DFT results

crystal, space group, system, method, remark, result, experiment
CdHg3STe3, No. 25, +0.75% uniaxial strain along [100], PBE, -, min. optical phonon freq. at Γ (imag. as negative) 15.20 cm^-1, -
disilicon dinitride oxide, No. 36, at 4 GPa, PET-OMAD-S (machine-learned potential), -, min. optical phonon freq. at Γ (imag. as negative) 225.6 cm^-1, -
Ga2AlBAs4, No. 6, -, MACE-MPA-0 (machine-learned potential), -, min. optical phonon freq. at Γ (imag. as negative) 66.52 cm^-1, -
Ba3SnTi2O9, No. 35, -, PBEsol, -, min. optical phonon freq. at Γ (imag. as negative) 89.18 cm^-1, -
Li3N, P6/mmm, -, PBE, doubtful, min. optical phonon freq. at Γ (imag. as negative) -85.35 cm^-1; mean clamped-ion dielectric constant 5.924; orientationally averaged refractive index in the long-wavelength limit 2.434, "refractive index 2.12 (at 589 nm, only one index listed)"
TaRuZn2, No. 225, -, PBEsol, -, min. optical phonon freq. at Γ (imag. as negative) 114.1 cm^-1, -
WZ aluminum arsenide, -, -0.75% uniaxial strain along [1-100], CHGNet 0.3.0 (machine-learned potential), -, min. optical phonon freq. at Γ (imag. as negative) 61.85 cm^-1, -
Ba4ZrSnO8, No. 12, -, rigid-ion Morse (force field), -, min. optical phonon freq. at Γ (imag. as negative) 82.41 cm^-1, -